Simulation summary

Q: What does PBEsol ΔSCF on r2SCAN+rVV10 geometries give for a surface Hf atom (bonded to 6 O, and to O of the adsorbate; 2.3 Å below the adsorbate-free surface's top heavy atom; one of 2 alike) beside intact adsorbed MeCHO on am-HfO₂ with a surface OH concentration of 6.7 per nm² (at a coverage of 0.84/nm²) (remark: its lab check passed, but had no case like this; one small patch, and a learned potential made the glass; a bond of the surface opens; less sure for a transition metal in a compound)?
A: The core-level Hf 4f7/2 binding-energy shift (relative to the substrate's own line) is 0.38 eV.